Within r²SCAN, LiMg₆Ga (Amm2, #38) is found to have a density of 2.21 g/cm³, an energy above competing phases of 51 meV/atom, a cohesive energy of 1.89 eV/atom and a states at Fermi level of 0.32 per eV per atom.
TbRhSn (P-62m, #189) was studied in r²SCAN, where its density equals 10.04 g/cm³, its energy above competing phases equals -67 meV/atom and its states at Fermi level equals 0.67 per eV per atom.
Tl2SnSb (P4mm) was studied in r²SCAN, where its density equals 8.85 g/cm³, its energy above competing phases equals 64 meV/atom, its cohesive energy equals 2.46 eV/atom and its states at Fermi level equals 0.31 per eV per atom.
Sr2GdRuO6 (P21/c) was studied in r²SCAN, where its density equals 6.32 g/cm³, its energy above competing phases equals -15 meV/atom and its cohesive energy equals 5.78 eV/atom.
Within r²SCAN, Y₅Ga₂O₂ (Imma, #74) is found to have a density of 5.15 g/cm³, an energy above competing phases of 111 meV/atom, a cohesive energy of 5.24 eV/atom and a states at Fermi level of 0.42 per eV per atom.
Within r2SCAN+rVV10, Sc₆SbSe₄ (Cmcm, #63) is found to have a density of 5.04 g/cm³, an energy above competing phases of 44 meV/atom, a cohesive energy of 5.10 eV/atom and a states at Fermi level of 0.69 per eV per atom.
stibioclaudetite (SbAsO₃) (P2₁/c, #14) was studied in r2SCAN+rVV10, where its density equals 5.12 g/cm³, its energy above competing phases equals -15 meV/atom and its cohesive energy equals 4.27 eV/atom.
TaNb₈Mo₇O₃₂ (Fmmm, #69) was studied in r2SCAN+U, where its density equals 6.10 g/cm³, its energy above competing phases equals 16 meV/atom and its states at Fermi level equals 0.15 per eV per atom.
Cu₁₅Mg₈GeO₃₂ (P1, #1) was studied in r2SCAN+U, where its density equals 4.63 g/cm³ and its energy above competing phases equals 112 meV/atom.
In experiments on As (R-3m), the density is 5.73 g/cm³ (gray arsenic (α)). gray As (R-3m) was studied in r2SCAN+D4, where its density equals 5.64 g/cm³, its energy above competing phases equals 0 meV/atom and its states at Fermi level equals 0.10 per eV per atom.
Pr₂Ni₂Tl (Cmmm, #65) was studied in r²SCAN, where its density equals 8.83 g/cm³, its energy above competing phases equals -22 meV/atom and its states at Fermi level equals 0.62 per eV per atom.
Within PBEsol, Ti₅Al₂Sn (I4/mmm, #139) is found to have a density of 5.15 g/cm³, an energy above competing phases of 5 meV/atom and a states at Fermi level of 0.99 per eV per atom.
Within r²SCAN, Y2Co2Cu (Immm) is found to have a density of 6.62 g/cm³, an energy above competing phases of 64 meV/atom, a cohesive energy of 4.43 eV/atom and a states at Fermi level of 0.52 per eV per atom.
Within r²SCAN, MgV4O10 (P21/m) is found to have a density of 3.44 g/cm³, an energy above competing phases of 51 meV/atom and a cohesive energy of 5.86 eV/atom.
Measurements on Nb3Si (P42/n) find a density of 7.53 g/cm³ (Ti3P type). Within revTPSS, Ti3P-type Nb₃Si is found to have a density of 7.60 g/cm³ and a states at Fermi level of 0.61 per eV per atom.
Bi₄O₄Te₃ (Amm2, #38) was studied in r²SCAN, where its density equals 8.72 g/cm³, its energy above competing phases equals 128 meV/atom, its cohesive energy equals 3.23 eV/atom and its states at Fermi level equals 0.08 per eV per atom.